Calculated properties

Compound, Space group, Case, Functional, Remark, Result, measured
Sc6AlN7, Immm, -0.8% biaxial strain in the (001) plane, HSE06 hybrid DFT, -, calculated band gap 1.10 eV, -
MgRh5, R32, -2.4% biaxial strain in the (0001) plane, WC, -, DOS within ~0.2 eV of EF 1.398 states/eV per atom, -
Fe5Al4Si, P4/mmm, -, optB88-vdW, -, enthalpy of formation -0.40 eV/atom, -
orthorhombic ZrPtAg2, "Cmcm, orthorhombic", -, MACE-MPA-0 (machine-learned potential), -, bulk modulus K 117 GPa, -
rhombohedral Hg3ZnSe2Te2, "R3m, rhombohedral", -, PET-OMat-S (machine-learned potential), -, frequency of the lowest Γ-point optical mode (negative values denote imaginary frequencies) 18.76 cm-1, -
monoclinic Cu2HgGeSSe3, "Cm, monoclinic", -, HSE06 hybrid DFT, -, atomic volume 22.6 Å3/atom, -
AgCu2SbTe4, I-42m, "+1.5% biaxial strain in the (110) plane, other dimensions held", r2SCAN meta-GGA, without LO-TO splitting, highest Γ-point phonon frequency 164 cm-1, -
magnesium metagermanate ilmenite, -, +1% axial strain in the [0001] direction, HSE06+BSE, -, n at 589 nm including e–h interaction 1.910, "unstrained MgGeO3 (phase not stated): refractive index 1.759 (at 589 nm, greatest principal value)"